Ti4IrS8 (C2/m) was studied in r²SCAN, where its ε_2^inter(0.5 eV) equals 37, its ε_2^inter(0.75 eV) equals 27, its ε_2^inter(1 eV) equals 11, its ε_2^inter(1.25 eV) equals 8.6, its ε_2^inter(1.5 eV) equals 13 and its ε_2^inter(2 eV) equals 9.4.
Within r²SCAN, Sc2Ru12P7 (P-6) is found to have an ε_2^inter(3 eV) of 18 and an ε_2^inter(5 eV) of 12.
Hf6P2N (C2/m) was studied in r²SCAN, where its ε_2^inter(0.5 eV) equals 56, its ε_2^inter(0.75 eV) equals 41, its ε_2^inter(1 eV) equals 26, its ε_2^inter(1.25 eV) equals 23, its ε_2^inter(1.5 eV) equals 22 and its ε_2^inter(2 eV) equals 19.
Within r²SCAN, LaIr2P2 (I4/mmm) is found to have an ε_2^inter(0.5 eV) of 26, an ε_2^inter(0.75 eV) of 26, an ε_2^inter(1 eV) of 21, an ε_2^inter(1.25 eV) of 21, an ε_2^inter(1.5 eV) of 16 and an ε_2^inter(2 eV) of 13.
BaMg4In8 (I4/mmm) was studied in r²SCAN, where its ε_2^inter(3 eV) equals 9.0 and its ε_2^inter(5 eV) equals 1.8.
Within r2SCAN+rVV10, Ca2AgSb (P4/mmm) is found to have an ε_2^inter(0.5 eV) of 20, an ε_2^inter(0.75 eV) of 17, an ε_2^inter(1 eV) of 17, an ε_2^inter(1.25 eV) of 26, an ε_2^inter(1.5 eV) of 25 and an ε_2^inter(2 eV) of 10.
Within r²SCAN, Mg5Ag2In (I4/mcm) is found to have an ε_2^inter(3 eV) of 4.2 and an ε_2^inter(5 eV) of 0.98.
Within r²SCAN, BaMgGa (Pnma) is found to have an ε_2^inter(3 eV) of 12 and an ε_2^inter(5 eV) of 3.6.